Computed values

According to N12, a neutral In-on-Ga antisite in In3GaN2As2 (space group Cm) (48-atom cell, from the pure elements) (remark: doubtful: it includes the strain energy of another functional's geometry) has an E_form of 0.7 eV. At the r²SCAN level, a neutral Au vacancy (V_Au) (site 1 of 3) in La2Au4Al3Si (space group P-4m2) (30-site supercell, all Δμ = 0 relative to the elemental phases) shows an E_form of 1.9 eV. At the PET-OMat-S (machine-learned potential) level, a neutral Ti vacancy (11-fold site) in Ti6CoSe2 (space group P31m) (27-atom cell, from the pure elements) shows an E_form of 1.6 eV. At the PBEsol level, a neutral Y interstitial (Y_i) in Y3PtAuAgIn3 (space group P3) (27-site supercell, all Δμ = 0 relative to the elemental phases) shows an E_form of 3.7 eV. According to r²SCAN, a neutral P antisite on the Co site (P_Co) in BaCo2P2O8 (space group R-3) (52-site supercell, all Δμ = 0 relative to the elemental phases) has an E_form of 1.6 eV. According to PBEsol, a neutral Au vacancy (V_Au) (site 1 of 2) in Sr2Au3Bi (space group Fmmm) (36-site supercell, all Δμ = 0 relative to the elemental phases) has an E_form of 1.0 eV. At the vdW-DF-cx level, a neutral Ag antisite on the Ba site (Ag_Ba) in BaAg2GeS4 (space group I222) (32-site supercell, all Δμ = 0 relative to the elemental phases) (remark: doubtful: it includes the strain energy of another functional's geometry) shows an E_form of 5.6 eV. At the r²SCAN level, a neutral Rb vacancy (V_Rb) (6-fold site) in Rb4MnBr6 (space group R-3c) (44-site supercell, all Δμ = 0 relative to the elemental phases) shows an E_form of 4.2 eV. According to r²SCAN, a neutral C vacancy (V_C) in ScTi2InC (space group P4/mmm) (30-site supercell, all Δμ = 0 relative to the elemental phases) has an E_form of 3.1 eV. According to PBEsol, a neutral Mn vacancy (V_Mn) in MnFeAl2 (space group Cmcm) (32-site supercell, all Δμ = 0 relative to the elemental phases) has an E_form of 0.2 eV. At the r²SCAN level, a neutral Ga antisite on the C site (Ga_C) in Hf2GaC (space group R3m) (28-site supercell, all Δμ = 0 relative to the elemental phases) shows an E_form of 4.6 eV. At the r²SCAN level, a neutral O vacancy (next to 2 O, 1 Ru and 2 W) in RuWO5 (space group Pmma) (28-atom cell, from the pure elements) shows an E_form of 3.8 eV. According to r²SCAN, a neutral Si antisite on the Ge site (Si_Ge) (next to 1 Ge, 1 Si and 2 Sn) in ordered Sn0.3125Ge0.125Si0.5625 (space group P1) (32-site supercell, all Δμ = 0 relative to the elemental phases) has an E_form of 0.1 eV. At the r²SCAN level, a neutral Pt-on-P antisite in Sc6PtP2Se3 (space group P-1) (36-atom cell, from the pure elements) shows an E_form of 1.5 eV. According to SevenNet-0 (machine-learned potential), a neutral W vacancy (Vac_W) (site 1 of 2) in VW3Cr2B4 (space group C2) (30-site supercell, all Δμ = 0 relative to the elemental phases) has an E_form of 2.2 eV. According to OFR2, a neutral Pt vacancy (V_Pt) (next to 3 Ga, 4 Pt and 4 Y) in Y2Pt3PdGa2 (space group P3m1) (32-site supercell, all Δμ = 0 relative to the elemental phases) (remark: doubtful: it includes the strain energy of another functional's geometry) has an E_form of 1.7 eV. According to r²SCAN, a neutral Ni antisite on the Si site (Ni_Si) in CeNi9Si2 (space group I41/amd) (24-site supercell, all Δμ = 0 relative to the elemental phases) has an E_form of 2.4 eV. At the PBEsol level, a neutral Pt vacancy (V_Pt) in Ta2PtAl3 (space group R-3m) (24-site supercell, all Δμ = 0 relative to the elemental phases) shows an E_form of 3.2 eV. At the PBEsol level, a neutral O interstitial (O_i) in BaCuO2 (space group P3121) (36-site supercell, all Δμ = 0 relative to the elemental phases) shows an E_form of -1.5 eV. According to HSE06, a neutral Na vacancy (V_Na) (7-fold site) in Na2PtTe2 (space group Cmc21) (30-site supercell, all Δμ = 0 relative to the elemental phases) (remark: doubtful: it includes the strain energy of another functional's geometry) has an E_form of 2.3 eV. According to GAM, a neutral Ni vacancy (V_Ni) (next to 2 Au and 6 Sn) in InAuNiSn (space group P3m1) (36-site supercell, all Δμ = 0 relative to the elemental phases) (remark: doubtful: it includes the strain energy of another functional's geometry) has an E_form of 0.7 eV. According to HSE06, a neutral Mg vacancy (V_Mg) (next to 4 In and 6 Mg) in Mg7In2Ga (space group P3m1) (70-site supercell, all Δμ = 0 relative to the elemental phases) (remark: doubtful: it includes the strain energy of another functional's geometry) has an E_form of 0.5 eV. At the HSE06 level, a neutral Cd antisite on the Tl site (Cd_Tl) in TlCdSb (space group Pnma) (24-site supercell, all Δμ = 0 relative to the elemental phases) (remark: doubtful: it includes the strain energy of another functional's geometry) shows an E_form of 0.6 eV. According to PBEsol, a neutral Ni vacancy (next to 6 Cu and 6 Ni) in Ni3AgCu4 (space group Pmm2) (32-atom cell, from the pure elements) has an E_form of 1.7 eV. According to PBEsol, a neutral Sc interstitial in Sc2Se3 (space group R-3) (40-atom cell, Sc-rich) has an E_form of -2.1 eV. At the r²SCAN level, a neutral Ni vacancy (V_Ni) in Hf2RhNiCu2Al2 (space group P-4m2) (32-site supercell, all Δμ = 0 relative to the elemental phases) shows an E_form of 1.7 eV. At the MACE-MPA-0 (machine-learned potential) level, a neutral P vacancy (V_P) in BaPdP (space group P213) (24-site supercell, all Δμ = 0 relative to the elemental phases) shows an E_form of 2.4 eV. According to r²SCAN, a neutral Ga-on-P antisite (site 2 of 4) in Ga3AlN2P2 (space group P1) (32-atom cell, from the pure elements) has an E_form of 3.0 eV. At the PET-MAD-S 1.6 (machine-learned potential) level, a neutral Cu antisite on the Pt site (Cu_Pt) in Pt2Cu5Ge (space group Pbam) (32-site supercell, all Δμ = 0 relative to the elemental phases) shows an E_form of 1.0 eV. At the optB88-vdW level, a neutral Ru-on-Ga antisite (5-fold site) in LaRuNiGa2 (space group P4/nmm) (30-atom cell, from the pure elements) (remark: doubtful: it includes the strain energy of another functional's geometry) shows an E_form of 1.4 eV. At the HSE06 level, a neutral Y vacancy (site 2 of 3) in Y5Rh2Sn (space group Fmmm) (32-atom cell, from the pure elements) (remark: doubtful: it includes the strain energy of another functional's geometry) shows an E_form of 2.2 eV. According to MACE-MPA-0 (machine-learned potential), a neutral Zr vacancy (V_Zr) (next to 6 Se) in Zr3Se2Te4 (space group P-3m1) (36-site supercell, all Δμ = 0 relative to the elemental phases) (remark: doubtful: it includes the strain energy of another functional's geometry) has an E_form of 6.1 eV.